With PBEsol, we obtain for Ca substituting for La (7-fold site) in La5YO9 (space group P31m) (1 in 10) a net spin magnetization integrated over the cell of 0.996 μB and a highest spin magnetic moment among all atomic sites of 0.113 μB.